DFT results

C10H6B2F4N4 (space group C2/m), at 2 GPa by r²SCAN+D3(BJ) -> electron effective mass m* 3.45 m_e
Cs$_2$F$_6$Re (space group P$\bar{3}$m1) by OFR2 -> net spin moment 0.3 μB per atom
Br$_4$C (space group I$\bar{4}$2m) by TASK -> electron effective mass m* 1.97 m_e
Pb$_6$Se$_5$Te (space group C2/m), at 2 GPa by r²SCAN -> computed electronic band gap 0.6 eV
AsInPbSe (space group R3m) by HSE -> computed min. direct gap 1.301 eV
C5H2BrI2N (space group P21/c) by rVV10 -> heat of formation 0.0 eV per atom
Cs2NaSbBr6 (space group Fm-3m) by PET-MAD-S 1.6+D3(BJ) (machine-learned potential) -> bulk modulus K 18 GPa
MnCoIn (space group I4mm) by GGA-PBEsol -> cell parameter a 3.102 Å, c-axis lattice parameter 9.032 Å, calculated density 8.740 g cm⁻³, average nearest-neighbor distance ⟨d$_{NN}$⟩ 2.563 Å
MnPt (space group Amm2) by r²SCAN (remark: not the ground state) -> calculated density 13.60 g cm⁻³, average nearest-neighbor distance ⟨d$_{NN}$⟩ 2.664 Å, cell parameter a 4.535 Å, cell length b 8.326 Å, c-axis lattice parameter 4.850 Å, mean bond length between the Mn site and its 12 nearest neighbours 2.792 Å
As$_2$SSc$_3$ (space group P6$_3$/mmc) by r²SCAN -> DOS near E$_F$ (about ±0.4 eV) 0.333 states/eV per atom
Co$_3$Pd$_5$ (space group P2/m) by r²SCAN (remark: not the ground state) -> mean atomic volume 14 Å³/atom
Ba$_7$Bi$_2$O$_2$Sc (space group I4/mmm), at the lattice parameters of Ba$_7$GaBi$_2$O$_2$ by GGA-PBEsol -> DOS near E$_F$ (about ±0.4 eV) 0.899 states/eV per atom
LaCoPtSi2 (space group P4/nmm), spins alternating (100) planes by LDA -> computed electronic band gap 0.0 eV
Cu$_8$GaGe$_2$ (space group Immm) by GGA-PBEsol (remark: without LO-TO splitting) -> highest optical phonon frequency at Γ 256 cm-1
B$_4$Rh$_2$Ti (space group Immm) by GGA-PBEsol -> heat of formation -0.7 eV per atom
Co$_7$Ti$_3$ (space group C2/m) by vdW-DF-cx -> computed electronic band gap 0.0 eV